DFT results

Ca2NbO3 [#12] by MACE-MPA-0 (machine-learned potential) → bulk modulus K 154 GPa
HfNiPb [F-43m] by AM05 → computed direct band gap 1.170 eV
YAgIn5 [#123] by PET-OMAD-S (machine-learned potential) → second-order elastic constant C44 15.36 GPa, ν (Hill average) 0.376, polycrystalline longitudinal elastic wave velocity v_l 3.198 km/s, aggregate shear-wave velocity V_S 1.425 km/s, elastic-constant Debye temperature T_D 166.3 K
BaCaPtO3 [#12] by vdW-DF2 → directional harmonic mean hole mass ⟨1/m_h*⟩⁻¹ 2.010 m₀